r2SCAN+SOC predicts that the (110) surface of TiAuZn2 (F-43m) (4.4 Å film) has a vacuum work function of 4.4 eV. DFT (r2SCAN) predicts that a (11-20) slab of N2 Nb1 Ta1 (P-6m2, #187) (film thickness 8.8 Å) has a vacuum work function of 4.4 eV. hybrid DFT (HSE06) gives a (101) slab of Mo1 Ta4 V1 (P4/mmm, #123) (film thickness 12.1 Å) a vacuum work function of 3.7 eV. DFT (r2SCAN) predicts that a (11-20) slab of Pt1 Sr1 Zn1 (P6_3/mmc, #194) (film thickness 6.5 Å) has a vacuum work function of 3.3 eV. N12 gives a (10-10) slab of Bi2 In6 Ni1 (P-62m, #189) (film thickness 13.8 Å) a vacuum work function of 3.8 eV. DFT (PBEsol) gives the (010) surface of WPt2 (Immm) (3.9 Å film) a vacuum work function of 5.5 eV. HISS predicts that a (100) slab of Au4 Ga1 Sb2 Sn1 (I4/mmm, #139) (film thickness 5.6 Å) has a vacuum work function of 4.5 eV. DFT (PBEsol) gives a (10-10) film of MoPd5 (about 8 Å thick ({11-20} on the underlying hexagonal axes), with Ag for the outermost Pd) a vacuum work function of 4.6 eV.